Simulation summary

SrAuAs (P63/mmc) (+3% biaxial strain in the (10-10) plane) was studied in PBE (remark: doubtful: the k-mesh, or the interpolation on it, may be too coarse), where its frequency of the lowest Γ-point optical mode (negative values denote imaginary frequencies) equals 40.54 cm-1.